Calculated properties

At the LAK on r²SCAN geometries level, an O atom (bonded to 1 In and 3 Zn; 3.28 Å from the defect) at interstitial H (charge +1; as a hydroxyl; nearest metals In at 2.6 Å, In at 2.6 Å, Ga at 2.8 Å, Zn at 3.4 Å and In at 3.5 Å) in amorphous InGaZnO4 of low density (4.75 g/cm³) (remark: such values missed their lab check; a learned potential made the glass) shows a C_Q (e²qQ/h) of ¹⁷O of 1.76 MHz.

According to HSE06 on r²SCAN geometries, an O atom (bonded to 2 In, 1 Ga and 1 Zn; 3.03 Å from the defect) at interstitial H (charge +1; as a hydroxyl; nearest metals Zn at 2.5 Å, In at 2.6 Å, In at 2.7 Å, In at 2.9 Å and In at 3.2 Å) in non-crystalline In–Ga–Zn oxide with [In]:[Ga]:[Zn] = 2:1:1 (remark: such values missed their lab check; a learned potential made the glass) has a C_Q (e²qQ/h) of ¹⁷O of 3.98 MHz.

According to HSE06 on r²SCAN geometries, an O atom (bonded to 3 Ga at 1.82 to 1.97 Å) (the higher in coupling of 2 such) in a-In-Ga-O (cation ratio In:Ga = 1:5) (defect-free, quenched sample 2) (remark: such values missed their lab check; a learned potential made the glass) has a C_Q (e²qQ/h) of ¹⁷O of 5.95 MHz.

At the r2SCAN level, an O atom (neighbours Ga at 1.89 Å (which has 5 O), Zn at 1.94 Å (4 O), Zn at 2.07 Å (5 O), In at 2.21 Å (5 O); 3.53 Å from the defect) at interstitial H (charge -1; as H on metal; nearest metals In at 1.9 Å, In at 1.9 Å, In at 2.8 Å, Zn at 3.0 Å and Zn at 3.2 Å) in non-crystalline In–Ga–Zn oxide with [In]:[Ga]:[Zn] = 5:1:6 (remark: such values missed their lab check; a learned potential made the glass; usually not the lowest form at this charge) shows a C_Q (e²qQ/h) of ¹⁷O of 1.37 MHz and an asymmetry parameter of the nuclear quadrupole interaction of 0.66.

At the HSE06 on r²SCAN geometries level, an O atom (bonded to 1 In, 1 Ga and 1 Zn at 1.88 to 2.10 Å) in non-crystalline In–Ga–Zn oxide with [In]:[Ga]:[Zn] = 1:1:2 (defect-free, quenched sample 1) (remark: such values missed their lab check; a learned potential made the glass) shows a C_Q (e²qQ/h) of ¹⁷O of 3.21 MHz.

According to LAK on r²SCAN geometries, an O atom (bonded to 3 In; 3.14 Å from the defect) at an O vacancy holding two H (charge +2; as one H on metal and a hydroxyl; the missing O was bonded to 3 In and 1 Ga; nearest metals In at 2.2 Å, In at 2.2 Å, In at 2.3 Å, Ga at 2.4 Å and In at 3.1 Å) in amorphous In-Ga-Zn oxide (In:Ga:Zn = 4:1:1) (remark: such values missed their lab check; a learned potential made the glass) has a C_Q (e²qQ/h) of ¹⁷O of 5.02 MHz.

According to HSE06 on r²SCAN geometries, an O atom (bonded to 2 In and 1 Ga at 1.89 to 2.10 Å) in a-In-Ga-O (cation ratio In:Ga = 1:1) (defect-free, quenched sample 2) (remark: such values missed their lab check; a learned potential made the glass) has a C_Q (e²qQ/h) of ¹⁷O of 4.37 MHz.

According to LAK on r²SCAN geometries, an O atom (bonded to 3 Ga; 2.98 Å from the defect) at an O vacancy (charge 0; the missing O was bonded to 4 Ga; nearest metals Ga at 1.5 Å, Ga at 1.8 Å, Ga at 2.3 Å, Ga at 2.3 Å and Ga at 3.4 Å) in non-crystalline Ga<sub>2</sub>O<sub>3</sub> (remark: such values missed their lab check; a learned potential made the glass) has a C_Q (e²qQ/h) of ¹⁷O of 5.04 MHz.

According to r2SCAN, an O atom (bonded to 3 In and 1 Ga; 3.04 Å from the defect) at an O vacancy (charge 0; the missing O was bonded to 4 In; nearest metals In at 1.7 Å, In at 2.3 Å, In at 2.6 Å, In at 2.7 Å and Ga at 3.4 Å) in non-crystalline In–Ga–Zn oxide with [In]:[Ga]:[Zn] = 10:1:1 (remark: such values missed their lab check; a learned potential made the glass; it may ionize in a larger cell) has a C_Q (e²qQ/h) of ¹⁷O of -2.89 MHz and an asymmetry parameter of the nuclear quadrupole interaction of 0.81.

At the LAK on r²SCAN geometries level, an O atom (bonded to 3 In at 1.99 to 2.17 Å) in a-In-Ga-O (cation ratio In:Ga = 3:1) (defect-free, quenched sample 4) (remark: such values missed their lab check; a learned potential made the glass) shows a C_Q (e²qQ/h) of ¹⁷O of 5.12 MHz.

At the r2SCAN level, an O atom (of a hydroxyl; neighbours In at 2.14 Å (which has 5 O), Zn at 2.46 Å (5 O), In at 2.48 Å (6 O), In at 2.52 Å (6 O); H at 1.012 Å; 1.01 Å from the defect) at interstitial H (charge -1; as a hydroxyl; nearest metals In at 2.6 Å, In at 2.7 Å, In at 2.8 Å, In at 2.9 Å and In at 2.9 Å) in a-In-Zn-O (cation ratio In:Zn = 5:1) (remark: such values missed their lab check; a learned potential made the glass; it may ionize in a larger cell; metals trap two of the electrons, and in HSE06 such forms are almost never as stable as charge +1; includes a lasting rearrangement of the glass) shows a C_Q (e²qQ/h) of ¹⁷O of -4.07 MHz and an asymmetry parameter of the nuclear quadrupole interaction of 0.37.

At the LAK on r²SCAN geometries level, an O atom (bonded to 3 Ga at 1.84 to 2.15 Å) in a-Ga-Zn-O (cation ratio Ga:Zn = 5:1) (defect-free, quenched sample 1) (remark: such values missed their lab check; a learned potential made the glass) shows a C_Q (e²qQ/h) of ¹⁷O of 5.47 MHz.

At the r²SCAN with semicore states level, an O atom (bonded to 2 Ga and 1 Zn at 1.85 to 2.00 Å) in non-crystalline In–Ga–Zn oxide with [In]:[Ga]:[Zn] = 2:2:1 (defect-free, quenched sample 1) (remark: such values missed their lab check; a learned potential made the glass) shows a C_Q (e²qQ/h) of ¹⁷O of 5.15 MHz.

According to LAK on r²SCAN geometries, an O atom (bonded to 3 In and 1 Ga; 3.69 Å from the defect) at interstitial H (charge -1; as H on metal; nearest metals In at 1.9 Å, In at 1.9 Å, Zn at 2.7 Å, In at 3.2 Å and In at 3.3 Å) in non-crystalline In–Ga–Zn oxide with [In]:[Ga]:[Zn] = 3:2:1 (remark: such values missed their lab check; a learned potential made the glass; usually not the lowest form at this charge) has a C_Q (e²qQ/h) of ¹⁷O of 2.02 MHz.

At the HSE06 on r²SCAN geometries level, an O atom (bonded to 4 In at 2.15 to 2.27 Å) in non-crystalline In<sub>2</sub>O<sub>3</sub> (defect-free, quenched sample 3) (remark: such values missed their lab check; a learned potential made the glass) shows a C_Q (e²qQ/h) of ¹⁷O of -1.81 MHz.

At the HSE06 on r²SCAN geometries level, an O atom (bonded to 3 Ga at 1.82 to 2.06 Å) in a-Ga-Zn-O (cation ratio Ga:Zn = 2:1) (defect-free, quenched sample 1) (remark: such values missed their lab check; a learned potential made the glass) shows a C_Q (e²qQ/h) of ¹⁷O of 5.54 MHz.

According to LAK on r²SCAN geometries, an O atom (bonded to 2 In and 2 Zn; 3.31 Å from the defect) at interstitial H (charge -1; as a hydroxyl; nearest metals Zn at 2.4 Å, In at 2.6 Å, In at 2.6 Å, In at 3.0 Å and In at 3.0 Å) in non-crystalline In–Ga–Zn oxide with [In]:[Ga]:[Zn] = 4:2:3 (remark: such values missed their lab check; a learned potential made the glass; it may ionize in a larger cell; metals trap two of the electrons, and in HSE06 such forms are almost never as stable as charge +1; includes a lasting rearrangement of the glass) has a C_Q (e²qQ/h) of ¹⁷O of -2.37 MHz.

At the LAK on r²SCAN geometries level, an O atom (bonded to 1 Ga and 3 Zn; 3.53 Å from the defect) at interstitial H (charge -1; as a hydroxyl; nearest metals Zn at 2.2 Å, Ga at 2.3 Å, Zn at 2.5 Å, Zn at 2.6 Å and Zn at 2.7 Å) in a-Ga-Zn-O (cation ratio Ga:Zn = 1:5) (remark: such values missed their lab check; a learned potential made the glass; metals trap two of the electrons, and in HSE06 such forms are almost never as stable as charge +1; includes a lasting rearrangement of the glass) shows a C_Q (e²qQ/h) of ¹⁷O of -2.74 MHz.

According to HSE06 on r²SCAN geometries, an O atom (bonded to 1 In, 1 Ga and 2 Zn at 1.89 to 2.19 Å) in non-crystalline In–Ga–Zn oxide with [In]:[Ga]:[Zn] = 2:1:2 (defect-free, quenched sample 4) (remark: such values missed their lab check; a learned potential made the glass) has a C_Q (e²qQ/h) of ¹⁷O of 3.57 MHz.

At the LAK on r²SCAN geometries level, an O atom (bonded to 3 In and 1 Ga; 2.60 Å from the defect) at an O vacancy holding one H (charge -1; as H on metal; the missing O was bonded to 3 In and 1 Ga; nearest metals Ga at 1.4 Å, In at 2.0 Å, In at 2.5 Å, In at 3.6 Å and Ga at 3.9 Å) in non-crystalline In–Ga–Zn oxide with [In]:[Ga]:[Zn] = 3:1:1 (remark: such values missed their lab check; a learned potential made the glass; metals trap two of the electrons, and in HSE06 such forms are almost never as stable as charge +1) shows a C_Q (e²qQ/h) of ¹⁷O of -2.56 MHz.

At the HSE06 on r²SCAN geometries level, an O atom (bonded to 4 In at 2.17 to 2.47 Å) in a-In-Ga-O (cation ratio In:Ga = 2:1) (defect-free, quenched sample 1) (remark: such values missed their lab check; a learned potential made the glass) shows a C_Q (e²qQ/h) of ¹⁷O of -2.24 MHz.

At the HSE06 on r²SCAN geometries level, an O atom (bonded to 2 In and 1 Zn; 3.63 Å from the defect) at an O vacancy (charge +2; the missing O was bonded to 1 In, 1 Ga and 1 Zn; nearest metals Zn at 2.4 Å, In at 2.9 Å, Ga at 3.2 Å, Ga at 3.3 Å and Ga at 3.4 Å) in non-crystalline In–Ga–Zn oxide with [In]:[Ga]:[Zn] = 1:3:2 (remark: such values missed their lab check; a learned potential made the glass) shows a C_Q (e²qQ/h) of ¹⁷O of 5.15 MHz.

According to LAK on r²SCAN geometries, an O atom (bonded to 4 Zn; 3.22 Å from the defect) at interstitial H (charge -1; as H on metal; nearest metals Zn at 1.6 Å, Zn at 1.8 Å, In at 2.9 Å, Zn at 3.0 Å and In at 3.3 Å) in non-crystalline In–Ga–Zn oxide with [In]:[Ga]:[Zn] = 1:1:4 (remark: such values missed their lab check; a learned potential made the glass; usually not the lowest form at this charge) has a C_Q (e²qQ/h) of ¹⁷O of 1.25 MHz.

According to r2SCAN, an O atom (bonded to 1 In and 3 Ga; 3.30 Å from the defect) at an O vacancy (charge 0; the missing O was bonded to 1 In and 2 Ga; nearest metals In at 1.6 Å, Ga at 1.7 Å, Ga at 2.1 Å, Ga at 3.5 Å and Ga at 3.7 Å) in non-crystalline In–Ga–Zn oxide with [In]:[Ga]:[Zn] = 1:2:1 (remark: such values missed their lab check; a learned potential made the glass) has a C_Q (e²qQ/h) of ¹⁷O of -2.53 MHz and an asymmetry parameter of the nuclear quadrupole interaction of 0.68.